Simulation summary

[r2SCAN] MoHf [Pm-3m, No. 221]: crystal density = 12.56 g/cm³, cohesive energy (E_coh) = 5.93 eV per atom, N(E_F) = 1.826 per eV per atom
[r2SCAN] Cr₂O₃ [R-3c, No. 167]: crystal density = 5.24 g/cm³, formation energy with respect to competing phases = -169 meV atom⁻¹, cohesive energy (E_coh) = 5.52 eV per atom; vs lab value: density = 5.21 g/cm³ (corundum), cohesive energy = 2680.4 kJ/mol, or 5.5561 eV per atom (298.15 K, atomisation enthalpy at 298 K)
[r2SCAN] Ir₂Ta₂Sr [I4/mmm, No. 139]: crystal density = 13.01 g/cm³, formation energy with respect to competing phases = -10 meV atom⁻¹, cohesive energy (E_coh) = 6.93 eV per atom, N(E_F) = 0.56 per eV per atom
[r2SCAN] TaMgN₂ [P6₃/mmc, No. 194]: crystal density = 9.37 g/cm³, formation energy with respect to competing phases = 68 meV atom⁻¹, cohesive energy (E_coh) = 6.11 eV per atom, N(E_F) = 0.22 per eV per atom
[r2SCAN] Rh₂YSi [P6₃/mmc, No. 194]: crystal density = 8.11 g/cm³, formation energy with respect to competing phases = 21 meV atom⁻¹, cohesive energy (E_coh) = 5.99 eV per atom, N(E_F) = 0.34 per eV per atom
[r2SCAN] FeUAs₂ [P4/nmm, No. 129]: crystal density = 9.78 g/cm³, formation energy with respect to competing phases = -25 meV atom⁻¹, cohesive energy (E_coh) = 4.66 eV per atom, N(E_F) = 0.23 per eV per atom
[r2SCAN] zinc-blende CdS: crystal density = 4.72 g/cm³, formation energy with respect to competing phases = -414 meV atom⁻¹, cohesive energy (E_coh) = 2.82 eV per atom; vs lab value: density = 4.82 g/cm³ (cubic); CdS (phase not stated): cohesive energy = 128 kcal/mol (atomization energy per formula unit)
[r2SCAN] Zn3Se2S [Cc]: crystal density = 4.94 g/cm³, formation energy with respect to competing phases = 5 meV atom⁻¹, cohesive energy (E_coh) = 2.96 eV per atom